Simulation summary

Within RPBE, Ti diffusion along the Σ11 (332)[1-10] symmetric tilt grain boundary in fcc Al (remark: the same calculation in r2SCAN missed its lab check) is found to have an energy of substitutional Ti relative to the lowest-energy Ti configuration there of 0.00 eV, an energy of substitutional Ti paired with an Al-site vacancy, relative to the lowest-energy Ti state there of 0.40 eV and an energy of interstitial or interstitialcy Ti above the most favourable Ti configuration there of 0.41 eV.